| crystal | symmetry | system | method | remark | result |
|---|---|---|---|---|---|
| dissociation of adsorbed CHCCHCHCHCCH into adsorbed CHCCHCHCHCC and H on Rh(100) | - | - | harmonic transition-state theory on optB88-vdW//rev-vdW-DF2 | the same calculation in rev-vdW-DF2 missed its lab check on barriers | log10 of the forward rate constant in s⁻¹ (200 °C) 4.4; log10 of the forward rate constant in s⁻¹ (300 °C) 6.0; log10 of the forward rate constant in s⁻¹ (400 °C) 7.1; log10 of the backward rate constant in s⁻¹ (300 °C, per site at unit coverages) 7.2 |
| c-boron nitride | - | Co substituting for B (CoB), net spin moment: 2 μB for charge 0, 3 μB for charge -1 | DD-r²SCAN | such barriers missed their lab check, and real ones can be far lower | Marcus capture barrier (hole capture at charge -1) 1.46 eV |
| 1T-HfS2 | P-3m1 | Cu on Hf's site, with the pure elements as reservoirs | r²SCAN+rVV10 with HSE06 band edges | not checked against measurements | formation energy with Fermi level in mid gap 6.47 eV; most stable charge with Fermi level in mid gap -1 e |
| gaseous Ga(C5Me5)Me2 | - | name: dimethyl(pentamethylcyclopentadienyl)gallium | binary-encounter-Bethe (BEB) theory on G0W0 levels//ωB97X-D3(BJ) | not checked against measurements | electron-impact ionization rate coefficient (Maxwellian electrons, kT = 2 eV) 1.7e-15 m³/s; electron-impact ionization rate coefficient (Maxwellian electrons, kT = 3 eV) 1e-14 m³/s; electron-impact ionization rate coefficient (Maxwellian electrons, kT = 5 eV) 5.7e-14 m³/s; electron-impact ionization rate coefficient (Maxwellian electrons, kT = 10 eV) 2.7e-13 m³/s |
| amorphous InGaO_x (In/Ga = 1/1) | - | O atom (bonded to 1 In and 2 Ga at 1.82 to 2.11 Å), sample 6, generated by quenching, no defect introduced | r2SCAN | such values missed their lab check; a learned potential made the glass | quadrupole coupling C_Q of ¹⁷O 4.57 MHz; field-gradient asymmetry η 0.59 |
| monoclinic ZrO$_2$($\bar{1}$11), bare | - | reaction Sn(NMe2)4 → Sn(NMe2)3* + NMe2* (dissociative adsorption), periodic cell with a 1.33 nm² cross section | r²SCAN+rVV10 | - | highest occupied level of the slab (before the step, relative to vacuum) -6.88 eV; lowest unoccupied level of the slab (before the step, relative to vacuum) -2.72 eV; change in the cell's outward dipole (at the transition state, from the surface before the step) 0.61 e Å |
| Si0.5Ge0.5(100)-(2×1), with one Cl on each dimer atom | - | N atom (bonded to 2 C and Hf, and to Si of the surface) of intact adsorbed Hf(NMe2)4, coverage 0.82 per nm² | PBEsol ΔSCF on r²SCAN+rVV10 geometries | not checked against measurements; one random arrangement of the alloy; at best metastable, as a reacted form is lower | core-level N 1s binding-energy shift (relative to N bonded to 2 C and Hf in gaseous Hf(NMe2)4) 1.57 eV |
| atomic Cl adsorbed on Ni/Si-terminated NiSi(111) precovered with 1.3 iPr-amd per nm² | - | 1.54 nm² cell, iPr-amd: N,N'-diisopropylacetamidinate | RPBE//rev-vdW-DF2 | the same calculation in rev-vdW-DF2 missed its lab check on clean surfaces; the clean surface's cell may differ in width | change in adsorption energy from the clean surface (positive if weaker) 0.07 eV |